Simulation summary

Q: What does HISS give for a near-interface N dangling bond with mixed back bonds (two Si, one Ga) for Si3N4 on polar-oriented GaN (1.3 Å into the amorphous Si3N4 from interface 1, the Ga face, (0001), of GaN against Si3N4, total charge 0, reaction: N-H + H′2 → N-H′ + HH′) (remark: one path at one site in one model; an end point may not be fully relaxed; more than one step, with one saddle converged; not checked against measurements)?
A: The ΔE‡ (forward) is 1.28 eV.